First-principles data

hydroxyl-covered monoclinic ZrO2(-111) with a bridging OH density of 4.5 × 10¹⁴ cm⁻², P atom (bonded to 3 O and C) of intact adsorbed BuPO3H2, 0.75 nm⁻² coverage | HSE06 ΔSCF on r2SCAN+rVV10 geometries (remark: not checked against measurements; at best metastable, as a reacted form is lower) | core-level P 2p3/2 binding-energy shift (relative to P bonded to 3 O and C in gaseous BuPO3H2): -1.02 eV